First-principles data

Crystal	System	Functional	Remark	Core-level Cl 2p3/2 binding-energy shift (relative to Cl bonded to Si in gaseous Si(nPr)Cl3, after adding the adsorbate-free surface's work function) [eV]
bare Cu(111)	Cl atom (in a molecule with no bond to the surface; bonded to Si; one of 3 alike) of intact adsorbed Si(nPr)Cl3, coverage 1.14 per nm²	PBEsol ΔSCF on r2SCAN+rVV10 geometries	not checked against measurements; at best metastable, as a reacted form is lower	-1.11